Calculated properties

| Formula | System | Theory | Remark | Ionic contribution to the polarization based on formal charges [μC/cm2] |
|---|---|---|---|---|
| rock-salt MgO supercell with 4 of its 16 Mg atoms replaced by Be | one quasi-random cell, (001) film clamped to the lattice of NbN, space group P1, pseudocubic axes a ≤ b | PBEsol | not checked against measurements; the rock-salt cell is far from its ideal form; the film keeps a shear from its dopants' order; includes local shifts around the defects | 4.5 |
| perovskite superlattice with BaTiO₃ and BaZrO₃ layered parallel to the (111) plane | repeated bilayers of 3 and 1 cation planes, free of stress, P1 symmetry, pseudocubic axes a, b, c from shortest to longest | PBEsol | not checked against measurements; functionals give different space groups; the cell is polar, so this may be a frozen ferroelectric's response | 14.7 |
| rutile TiO2 with 1 B for Ti and 1 F for O in 16 formula units | lowest arrangement found, stress-free, space group P1, the ideal rutile cell's axes a ≤ b | PBEsol | not checked against measurements; the rutile cell can't hold a distortion that may lower it; the cell is polar, so this may be a frozen ferroelectric's response; undoped rutile TiO2 comes out much too soft; includes local shifts around the defects | 16.0 |
| perovskite BaTiO3 with 2 Na for Ba and 1 O vacancy in 8 formula units | lowest arrangement found, stress-free, space group Pm, pseudocubic axes a ≤ b ≤ c | LDA | not checked against measurements; the cell is polar, so this may be a frozen ferroelectric's response; includes local shifts around the defects | 18.3 |
| perovskite SrTiO3 with 2 Ba for Sr and 2 Hf for Ti in 8 formula units | one quasi-random cell, stress-free, space group Cc, pseudocubic axes a ≤ b ≤ c | PBEsol | not checked against measurements; the cell is polar, so this may be a frozen ferroelectric's response; omits the quantum motion that keeps real SrTiO3 non-polar; includes local shifts around the defects | 19.1 |
| perovskite KTaO₃:Na (4 Na_K per 8 f.u.) | one quasi-random cell, stress-free, space group Pmmm, pseudocubic axes a ≤ b ≤ c | PBEsol | not checked against measurements; functionals give different space groups; the soft mode is very sensitive to the pseudopotentials; includes local shifts around the defects | 0.0 |
| perovskite superlattice with BaTiO₃ and BaZrO₃ layered parallel to the (001) plane | 1 and 1 cation planes in turn, stress-free, space group Amm2, pseudocubic axes a ≤ b | r2SCAN+rVV10 | not checked against measurements; the cell is polar, so this may be a frozen ferroelectric's response | 18.6 |
| BaTiO₃ in the perovskite structure with 2 La and 2 Sc substituting for Ba and Ti, respectively, per 8 f.u. | monoclinic Cm, one special quasirandom structure, stress-free, pseudocubic axes a ≤ b ≤ c | PBEsol | not checked against measurements; the cell is polar, so this may be a frozen ferroelectric's response; includes local shifts around the defects | 22.8 |
| (La, Sb) co-doped rutile TiO₂ with 1 La and 1 Sb on Ti sites in 16 formula units | lowest-energy configuration in the search, zero-stress geometry, symmetry P1, a ≤ b along the parent rutile axes | r2SCAN+rVV10 | not checked against measurements; the rutile cell is partly reconstructed; the rutile cell can't hold a distortion that may lower it; the cell is polar, so this may be a frozen ferroelectric's response; undoped rutile TiO2 comes out much too soft; includes local shifts around the defects | 13.8 |
| rutile TiO₂ with 2 Sc_Ti and 1 V_O per 8-f.u. cell | lowest-energy arrangement considered, (101) film with in-plane lattice parameters fixed to those of SnO₂, SG P1, axes as in ideal rutile | r2SCAN+rVV10 | not checked against measurements; the film keeps a shear from its dopants' order; undoped rutile TiO2 comes out much too soft; includes local shifts around the defects | 8.2 |
| perovskite BaTiO3 with 1 La for Ba and 1 N for O in 8 formula units | lowest arrangement found, stress-free, space group Cm, pseudocubic axes a ≤ b ≤ c | LDA | not checked against measurements; the cell is polar, so this may be a frozen ferroelectric's response; includes local shifts around the defects | 16.4 |
| anatase TiO2 with 2 Y for Ti and 1 Mo for Ti in 16 formula units | lowest arrangement found, stress-free, space group P1, the ideal anatase cell's axes a ≤ b | PBEsol | not checked against measurements; the cell is polar, so this may be a frozen ferroelectric's response; includes local shifts around the defects | 7.7 |